rVV10 gives W3SnS7Se in P3m1 an elastic constant C33 of 55.17 GPa, an elastic constant C44 of 2.38 GPa and a Poisson's ratio (Hill average) of 0.323. PBEsol predicts that YCu4Ga2 in I4/mmm has an elastic constant C33 of 234.1 GPa, an elastic constant C44 of 42.90 GPa, a Poisson's ratio (Hill average) of 0.318, a longitudinal speed of sound in a polycrystal of 4.852 km/s, a transverse speed of sound in a polycrystal of 2.506 km/s and an elastic Debye temperature of 343.5 K. HSE06 gives Y2ZrC3 in I4/mmm an elastic constant C33 of 284.9 GPa, an elastic constant C44 of 83.93 GPa, a Poisson's ratio (Hill average) of 0.261, a longitudinal speed of sound in a polycrystal of 6.913 km/s, a transverse speed of sound in a polycrystal of 3.931 km/s and an elastic Debye temperature of 527.2 K. PBEsol predicts that Ga5B3Sb8 in R3m has an elastic constant C33 of 145.0 GPa, an elastic constant C44 of 35.76 GPa, a Poisson's ratio (Hill average) of 0.246, a Vickers hardness (empirical estimate) of 5.883 GPa, a longitudinal speed of sound in a polycrystal of 4.475 km/s and a transverse speed of sound in a polycrystal of 2.597 km/s. PBEsol gives Cu3BiSe4 in I-42m an elastic constant C33 of 81.77 GPa, an elastic constant C44 of 21.73 GPa, a Poisson's ratio (Hill average) of 0.387, a longitudinal speed of sound in a polycrystal of 3.714 km/s, a transverse speed of sound in a polycrystal of 1.594 km/s and an elastic Debye temperature of 189.2 K. PBEsol predicts that WNi3Cu2 in P4/mmm has an elastic constant C33 of 237.6 GPa, an elastic constant C44 of 149.5 GPa, a Drude plasma energy (mean over directions) of 4.897 eV, a Drude plasma energy (in the basal plane) of 5.057 eV, a Drude plasma energy (along c) of 4.562 eV and a resistivity times mean free path, ρλ (mean over directions) of 8.691 10⁻¹⁶ Ω m². HSE06+D3(BJ) predicts that TaWS3Te in P3m1 has an elastic constant C33 of 98.19 GPa, an elastic constant C44 of 20.24 GPa and a Poisson's ratio (Hill average) of 0.231. HSE06 gives YHfB4 in P6/mmm (1/1 superlattice) an elastic constant C33 of 413.8 GPa, an elastic constant C44 of 220.2 GPa, a Poisson's ratio (Hill average) of 0.120, a longitudinal speed of sound in a polycrystal of 7.930 km/s, a transverse speed of sound in a polycrystal of 5.212 km/s and an elastic Debye temperature of 767.7 K. HSEsol predicts that Ba2Mg3Al in R-3m has an elastic constant C33 of 48.25 GPa, an elastic constant C44 of 16.88 GPa, a Poisson's ratio (Hill average) of 0.250, a longitudinal speed of sound in a polycrystal of 3.823 km/s, a transverse speed of sound in a polycrystal of 2.208 km/s and an elastic Debye temperature of 232.8 K. PBEsol gives BaZnGa2Mg in I-4m2 an elastic constant C33 of 77.26 GPa, an elastic constant C44 of 39.12 GPa, a Drude plasma energy (mean over directions) of 4.787 eV, a Drude plasma energy (in the basal plane) of 4.472 eV, a Drude plasma energy (along c) of 5.364 eV and a resistivity times mean free path, ρλ (mean over directions) of 15.70 10⁻¹⁶ Ω m². PBEsol gives SrIr3B2 in P6/mmm an elastic constant C33 of 479.8 GPa, an elastic constant C44 of 130.2 GPa, a Poisson's ratio (Hill average) of 0.257, a longitudinal speed of sound in a polycrystal of 5.467 km/s, a transverse speed of sound in a polycrystal of 3.125 km/s and an elastic Debye temperature of 434.2 K. PBEsol gives CuSiAsSe in R3m an elastic constant C33 of 149.4 GPa, an elastic constant C44 of 33.76 GPa, a Poisson's ratio (Hill average) of 0.321, a longitudinal speed of sound in a polycrystal of 4.928 km/s, a transverse speed of sound in a polycrystal of 2.528 km/s and an elastic Debye temperature of 308.6 K. PBEsol predicts that MgZrCu in P4/nmm has an elastic constant C33 of 104.4 GPa, an elastic constant C44 of 54.80 GPa, a Drude plasma energy (mean over directions) of 4.543 eV, a Drude plasma energy (in the basal plane) of 4.732 eV, a Drude plasma energy (along c) of 4.137 eV and a resistivity times mean free path, ρλ (mean over directions) of 14.13 10⁻¹⁶ Ω m². PBEsol gives Mg4HgO5 in I4/m an elastic constant C33 of 244.8 GPa, an elastic constant C44 of 99.60 GPa, a Poisson's ratio (Hill average) of 0.271, a longitudinal speed of sound in a polycrystal of 6.542 km/s, a transverse speed of sound in a polycrystal of 3.668 km/s and an elastic Debye temperature of 554.9 K. PBEsol gives SrMgScPt2 in I-4m2 an elastic constant C33 of 144.1 GPa, an elastic constant C44 of 27.12 GPa, a Poisson's ratio (Hill average) of 0.341, a longitudinal speed of sound in a polycrystal of 3.836 km/s, a transverse speed of sound in a polycrystal of 1.884 km/s and an elastic Debye temperature of 225.3 K. PBEsol gives VZrCN in I4_1md an elastic constant C33 of 524.1 GPa, an elastic constant C44 of 107.2 GPa, a Poisson's ratio (Hill average) of 0.260, a longitudinal speed of sound in a polycrystal of 8.404 km/s, a transverse speed of sound in a polycrystal of 4.784 km/s and an elastic Debye temperature of 722.0 K.